When an ordered monolayer of the phosphonic acid C11H25O3P (R-PO(OH)2 → RPO3H* + H*, R = undecyl, H* on a surface anion) on bare m-WO3(001) surface (1.84 molecules per nm², 1 per cell) is calculated with rev-vdW-DF2 (remark: this kind of calculation missed its lab check; protons moved, so the layer isn't quite the equation's product), the coating thickness t (highest atom of the surface before coating to highest atom of the monolayer, H ignored) is 6.4 Å. When an ordered monolayer of the thiol C6H6S (R-SH → RS* + ½ H2, R = phenyl) on bare Ag(111) surface (4.63 molecules per nm², 2 per cell) is calculated with rev-vdW-DF2 (remark: this kind of calculation missed its lab check; without the metal adatoms that real thiolates bind), the coating thickness t (highest atom of the surface before coating to highest atom of the monolayer, H ignored) is 6.1 Å. We ran rev-vdW-DF2 on an ordered monolayer of the amine C12H27N (R-NH2 → RNH2*, R = dodecyl) on pristine (111) face of Cu2O (3.23 molecules per nm², 1 per cell) (remark: this kind of calculation missed its lab check; a non-stoichiometric surface may be more stable; includes a rearrangement of the surface) and found that its coating thickness t (highest atom of the surface before coating to highest atom of the monolayer, H ignored) is 10.4 Å. We ran rev-vdW-DF2 on an ordered monolayer of the silanetriol C11H26O3Si (O-H* + R-Si(OH)3 → O-Si(OH)2R* + H2O, R = undecyl) on OH-terminated α-Al2O3(0001) with a bridging OH density of 15.3 nm⁻² (5.11 molecules per nm², 1 per cell) (remark: this kind of calculation missed its lab check; the silanes aren't cross-linked) and found that its coating thickness t (highest atom of the surface before coating to highest atom of the monolayer, H ignored) is 15.9 Å. When an ordered monolayer of the aminosilane C10H16F9NSi (O-H* + R-SiMe2(NMe2) → O-SiMe2R* + HNMe2, R = 1H,1H,2H,2H-perfluorohexyl) on α-cristobalite SiO2(101) with 4.9 single silanols per nm² (2.45 molecules per nm², 2 per cell) is calculated with rev-vdW-DF2 (remark: this kind of calculation missed its lab check), the coating thickness t (highest atom of the surface before coating to highest atom of the monolayer, H ignored) is 8.1 Å. When an ordered monolayer of the phosphonic acid C4H11O3P (R-PO(OH)2 → RPO3* + H2, R = butyl) on bare Co(0001) surface (3.81 molecules per nm², 1 per cell) is calculated with rev-vdW-DF2 (remark: this kind of calculation missed its lab check), the coating thickness t (highest atom of the surface before coating to highest atom of the monolayer, H ignored) is 6.5 Å. When an ordered monolayer of the phosphonic acid C8H19O3P (R-PO(OH)2 → RPO3H* + H*, R = octyl, H* on a surface anion) on bare rutile TiO2(110) (2.61 molecules per nm², 1 per cell) is calculated with rev-vdW-DF2 (remark: this kind of calculation missed its lab check; sensitive to the slab's thickness), the coating thickness t (highest atom of the surface before coating to highest atom of the monolayer, H ignored) is 6.5 Å. When an ordered monolayer of the thiol C18H38S (R-SH → RS* + ½ H2, R = octadecyl) on bare Rh(111) (4.6 molecules per nm², 2 per cell) is calculated with rev-vdW-DF2 (remark: this kind of calculation missed its lab check), the coating thickness t (highest atom of the surface before coating to highest atom of the monolayer, H ignored) is 20.6 Å. We ran rev-vdW-DF2 on an ordered monolayer of the sulfonic acid C10H5F17O3S (R-SO3H → RSO3* + ½ H2, R = 1H,1H,2H,2H-perfluorodecyl) on bare Cu(111) surface (3.04 molecules per nm², 1 per cell) (remark: this kind of calculation missed its lab check) and found that its coating thickness t (highest atom of the surface before coating to highest atom of the monolayer, H ignored) is 13.9 Å. When an ordered monolayer of the thiol C4H10S (R-SH → RS* + H*, R = butyl, H* on a surface anion) on bare rutile SnO2(110) (3.11 molecules per nm², 2 per cell) is calculated with rev-vdW-DF2 (remark: this kind of calculation missed its lab check; sensitive to the slab's thickness), the coating thickness t (highest atom of the surface before coating to highest atom of the monolayer, H ignored) is 4.2 Å. When an ordered monolayer of the alcohol C12H26O (R-OH → RO* + ½ H2, R = dodecyl) on bare Ru(0001) surface (3.97 molecules per nm², 1 per cell) is calculated with rev-vdW-DF2 (remark: this kind of calculation missed its lab check), the coating thickness t (highest atom of the surface before coating to highest atom of the monolayer, H ignored) is 12.5 Å. When an ordered monolayer of the alkene C14H12 (Si-H* + R-CH=CH2 → Si-CH2CH2R*, R = biphenyl-4-yl) on Si(100)-(2×1), with one H on each dimer atom (3.38 molecules per nm², 2 per cell) is calculated with rev-vdW-DF2 (remark: this kind of calculation missed its lab check), the coating thickness t (highest atom of the surface before coating to highest atom of the monolayer, H ignored) is 9.1 Å.